DFT results

r²SCAN predicts that orthorhombic MoBiN3 (Cmcm) (-3% biaxial strain in the (001) plane) has a lowest optical phonon at the zone centre (negative if imaginary) of 18.89 cm⁻¹.
GGA-PBEsol predicts that rhombohedral NaIF6 (R-3) (remark: doubtful: the cell is unstable against strain in DFT) has an elastic constant C11 of 11.19 GPa, an elastic constant C12 of 28.66 GPa, an elastic constant C13 of 9.40 GPa, an elastic constant C33 of 21.48 GPa and an elastic constant C44 of 3.04 GPa.
r²SCAN predicts that VNbMo6 (P4/mmm) has a resistivity from phonons at 300 K (in the basal plane) of 5.771 μΩ cm, a resistivity from phonons at 300 K (along c) of 5.711 μΩ cm, an electron-phonon coupling constant λ of 0.291 and an electrons' mean free path at 300 K of 14.73 nm.
r²SCAN gives NiAs-type SnAu (+3% uniaxial strain along [1-100], other dimensions held) a density of states within about 0.2 eV of the Fermi level of 0.325 states/eV per atom, a mean Fermi velocity of 11.78 10⁵ m/s, an energy relative to the unstrained cell of 6.852 meV/atom and a uniaxial stress, positive in tension of 3.029 GPa.
HSE predicts that monoclinic CaSrN4 (C2) has a density of states within about 0.4 eV of the Fermi level of 0.353 states/eV per atom.
r²SCAN gives orthorhombic YHfB4 (Pmmm) an electron-phonon coupling constant λ of 0.269 and an electrons' mean free path at 300 K of 15.78 nm.
PBEsol+D3(BJ) gives CsNO2 (Cm) (remark: doubtful) a hole mass (harmonic mean over directions) of 3.175 m_e.
r²SCAN predicts that hexagonal Zn2PtSi (P63/mmc) has a density of states within about 0.2 eV of the Fermi level of 0.203 states/eV per atom.
GGA-PBEsol predicts that Rh2PtAl3 (P4/mmm) (on the lattice of Rh2CuAl3) has a resistivity times mean free path, ρλ (along c) of 8.714 10⁻¹⁶ Ω m².
r²SCAN gives trigonal NbTaSrCa3O9 (P3m1) a formation energy of -3.1 eV/atom.
GGA-PBEsol predicts that ilmenite-type TiZnO3 (R-3) has a static dielectric constant of 26. In the lab, TiZnO3 (R-3) shows a static permittivity of 20 (at 1 MHz).
AM05 predicts that MgIn2GeN4 (I-42m) has a volume of 14 Å³/atom.